Simulation summary

PET-MAD-S 1.6 (machine-learned potential) gives K₂TlIn [F4̄3m] (uniaxially strained by -2.4% along [110]) a volume of 32.1 Å³ per atom.
MACE-MPA-0 (machine-learned potential) gives Fe₂RhCo [Cmmm] (+1.5% (100) biaxial strain) an energy relative to the unstrained cell of 3.888 meV/atom and a mean in-plane stress, positive in tension of 3.364 GPa.
SevenNet-0 (machine-learned potential) gives WMoN₂ [P3m1] (-0.75% (112̄0) biaxial strain) a volume of 11.9 Å³ per atom.
PBEsol predicts that Pt₂Ni₂SiGe₃ [Pm] (+1% strain along the [001] axis, no transverse cell relaxation) has a mean distance to the nearest neighbour of 2.380 Å, a shortest distance from Pt to its first shell of neighbours of 2.411 Å and a longest distance from Pt to its first shell of neighbours of 2.932 Å.